First-principles data

EuS in Pm-3m by DFT-r2SCAN → mean net atomic charge of Eu from Bader analysis 1.42 e, mean net atomic charge of S from Bader analysis -1.42 e
CrCo2Ir in Ama2 by DFT-r2SCAN → mean net atomic charge of Cr from Bader analysis 0.89 e, mean net atomic charge of Co from Bader analysis 0.02 e, mean net atomic charge of Ir from Bader analysis -0.92 e
TlBi2NbO6 in R3 by DFT-r2SCAN → mean net atomic charge of Tl from Bader analysis 0.77 e, mean net atomic charge of Bi from Bader analysis 1.91 e, mean net atomic charge of Nb from Bader analysis 2.86 e, mean net atomic charge of O from Bader analysis -1.24 e
CaSr2Ge2N2 in P2_1/m by DFT-r2SCAN → mean net atomic charge of Sr from Bader analysis 1.41 e, mean net atomic charge of Ca from Bader analysis 1.46 e, mean net atomic charge of Ge from Bader analysis -0.33 e, mean net atomic charge of N from Bader analysis -1.81 e
RhRu2V3 in P4/mmm by DFT-r2SCAN → mean net atomic charge of V from Bader analysis 1.12 e, mean net atomic charge of Ru from Bader analysis -1.11 e, mean net atomic charge of Rh from Bader analysis -1.14 e
C20H14Cl2 in P2_1/c by r²SCAN+rVV10 → mean net atomic charge of C from Bader analysis -0.01 e, mean net atomic charge of H from Bader analysis 0.05 e, mean net atomic charge of Cl from Bader analysis -0.27 e
RbAtF in I4/mmm by r²SCAN+rVV10 → mean net atomic charge of Rb from Bader analysis 0.87 e, mean net atomic charge of At from Bader analysis -0.02 e, mean net atomic charge of F from Bader analysis -0.84 e
AgPd3La2Ge4 in P-4m2 by DFT-r2SCAN → mean net atomic charge of La from Bader analysis 1.60 e, mean net atomic charge of Pd from Bader analysis -0.77 e, mean net atomic charge of Ag from Bader analysis -0.32 e, mean net atomic charge of Ge from Bader analysis -0.14 e
La2YGaC in P4/mmm by DFT-r2SCAN → mean net atomic charge of La from Bader analysis 1.33 e, mean net atomic charge of Y from Bader analysis 1.52 e, mean net atomic charge of Ga from Bader analysis -2.05 e, mean net atomic charge of C from Bader analysis -2.14 e
Al2FeTi in F-43m by DFT-r2SCAN → mean net atomic charge of Ti from Bader analysis 1.03 e, mean net atomic charge of Fe from Bader analysis -1.57 e, mean net atomic charge of Al from Bader analysis 0.27 e
Ti4NiTe8 in C2/m by r²SCAN+rVV10 → mean net atomic charge of Ni from Bader analysis 0.20 e, mean net atomic charge of Ti from Bader analysis 1.45 e, mean net atomic charge of Te from Bader analysis -0.75 e
Zr2CBi in P6_3/mmc by DFT-r2SCAN → mean net atomic charge of Zr from Bader analysis 1.60 e, mean net atomic charge of C from Bader analysis -2.25 e, mean net atomic charge of Bi from Bader analysis -0.96 e
beta-TiLi2O3 by DFT-r2SCAN → mean net atomic charge of Li from Bader analysis 0.90 e, mean net atomic charge of Ti from Bader analysis 2.30 e, mean net atomic charge of O from Bader analysis -1.37 e
NiTi5Sb2 in I4/mcm by DFT-r2SCAN → mean net atomic charge of Ti from Bader analysis 1.04 e, mean net atomic charge of Ni from Bader analysis -1.66 e, mean net atomic charge of Sb from Bader analysis -1.76 e
Ga2InTlI4 in P2/m by r²SCAN+rVV10 → mean net atomic charge of Tl from Bader analysis 0.57 e, mean net atomic charge of In from Bader analysis 0.62 e, mean net atomic charge of Ga from Bader analysis 0.56 e, mean net atomic charge of I from Bader analysis -0.58 e
C12H18Br4 in Cc by r²SCAN+rVV10 → mean net atomic charge of C from Bader analysis 0.00 e, mean net atomic charge of H from Bader analysis 0.04 e, mean net atomic charge of Br from Bader analysis -0.18 e
Ni(BrO4)2·6H2O in P-3 by r²SCAN+rVV10 → mean net atomic charge of Ni from Bader analysis 1.37 e, mean net atomic charge of H from Bader analysis 0.64 e, mean net atomic charge of Br from Bader analysis 2.80 e, mean net atomic charge of O from Bader analysis -1.04 e
Ce3O4Br in Cmcm by r²SCAN+U → mean net atomic charge of Ce from Bader analysis 2.09 e, mean net atomic charge of O from Bader analysis -1.37 e, mean net atomic charge of Br from Bader analysis -0.80 e
PtPd3Fe2 in Cmmm by DFT-r2SCAN → mean net atomic charge of Fe from Bader analysis 0.74 e, mean net atomic charge of Pd from Bader analysis -0.31 e, mean net atomic charge of Pt from Bader analysis -0.57 e
InPt2Mg in P4/mmm by DFT-r2SCAN → mean net atomic charge of Mg from Bader analysis 1.64 e, mean net atomic charge of Pt from Bader analysis -1.16 e, mean net atomic charge of In from Bader analysis 0.69 e
NbTaCu6Te8 in P-4m2 by r²SCAN+rVV10 → mean net atomic charge of Cu from Bader analysis 0.13 e, mean net atomic charge of Ta from Bader analysis 1.38 e, mean net atomic charge of Nb from Bader analysis 1.28 e, mean net atomic charge of Te from Bader analysis -0.43 e
Sr3NiScO6 in C2/c by r²SCAN+U → mean net atomic charge of Sr from Bader analysis 1.58 e, mean net atomic charge of Ni from Bader analysis 1.34 e, mean net atomic charge of Sc from Bader analysis 2.01 e, mean net atomic charge of O from Bader analysis -1.35 e
Au4AgMg2Ba in R-3m by DFT-r2SCAN → mean net atomic charge of Ba from Bader analysis 1.34 e, mean net atomic charge of Mg from Bader analysis 1.59 e, mean net atomic charge of Ag from Bader analysis 0.02 e, mean net atomic charge of Au from Bader analysis -1.14 e
SnZrF6 in Fm-3m by DFT-r2SCAN → mean net atomic charge of Zr from Bader analysis 2.89 e, mean net atomic charge of Sn from Bader analysis 1.75 e, mean net atomic charge of F from Bader analysis -0.77 e